First-principles data

A pair of hydrogen and nitrogen interstitials in aluminum in Fm-3m, No. 225 (supercell: 108 sites, separation: 2.30 Å, shared host neighbors: 2, Al neighbors: 4 for H, 4 for N) was studied in r2SCAN, where its relaxation volume change ΔV_rel on pairing equals -0.1 Å^3, its maximum host-atom displacement equals 0.18 Å, its Bader charge on H equals -1.07 e, its shortest H-Al interatomic distance equals 1.76 Å, its Bader charge on N equals -2.44 e and its shortest N-Al interatomic distance equals 1.85 Å.